Computed values

Q: What does PBEsol give for AsGaIn4P4(1 0 0) surface in Imm2 (t_film = 4.1 Å)?
A: The E_surf is 0.6 J/m^2.

Task: estimate the PET-MAD-S 1.6 (machine-learned potential) result for Au8In in I4/mmm.
Answer: bulk elastic modulus 111 GPa

Q: What does r2SCAN give for a neutral Bi-on-Ag antisite (site 2 of 2) in Ag3BiTe4 in C2/m (24-atom cell, from the pure elements)?
A: The formation energy is -0.4 eV.

Q: What does LDA give for a silicon dopant on a germanium site (SiGe) in AgBaGeMg2 in I4mm (1 of 5 replaced)?
A: The density of states within about 0.4 eV of the Fermi energy is 0.444 states/eV per atom.

Task: estimate the HSE06 result for AuFeZn(1 1 0) surface in P4/nmm (t_film = 8.3 Å) (remark: doubtful: it includes the strain energy of another functional's geometry).
Answer: E_surf 1.1 J/m^2

Task: estimate the PBEsol result for IrTa3Zr2 in P6_3/mmc.
Answer: ΔE_f -0.4 eV per atom

Q: What does TPSSh give for CuAgGeS3 in P1?
A: The computed VBM–CBM gap is 1.0 eV.

Task: estimate the MS-PBEl result for CuLaRhZn(11-20) surface in R3m (t_film = 8.5 Å) (remark: doubtful: it includes the strain energy of another functional's geometry).
Answer: E_surf 1.1 J/m^2

Task: estimate the PBEsol result for a neutral copper monovacancy (VCu) in a sheet of CuF3 (32 atoms/cell).
Answer: conduction band minimum below the vacuum level 8.9 eV

Q: What does SevenNet-0 (machine-learned potential) give for a gallium dopant on a silicon site (GaSi) in Cu2Se3Si in Cmc2_1 (1 of 6 replaced)?
A: The substitution energy E_sub is -0.6 eV.

Q: What does r2SCAN give for TlCO2H(0 0 1) surface in Pnna (t_film = 11.7 Å)?
A: The E_surf is 0.3 J/m^2.

When undoped O4Pb3 (red lead, P42/mbc) is measured, the band gap is 2.25 eV.
Task: estimate the r2SCAN result for a scandium dopant on a lead site (ScPb) (site 2 of 2) in O4Pb3 in Pbam (1 of 12 replaced).
Answer: computed maximum bandgap in the neighbourhood of the Fermi energy 1.039 eV and computed E_gap (HOMO-LUMO) 0.000 eV

Q: What does r2SCAN give for MgScY2(1 1 0) surface in P4mm (t_film = 7.4 Å)?
A: The density of states within about 0.2 eV of the Fermi energy is 1.944 states/eV per atom.

Q: What does vdW-DF2 give for BaEuH2Cl2 in Imma?
A: The mean atomic volume is 22 Å^3/atom.

Task: estimate the PBEsol+SOC result for NiPd5(1 0 1) surface in P4/mmm (t_film = 5.3 Å).
Answer: WF 5.1 eV

Q: What does PBEsol give for CGe3Si4(11-20) surface in P3m1 (t_film = 3.7 Å)?
A: The IP is 5.1 eV.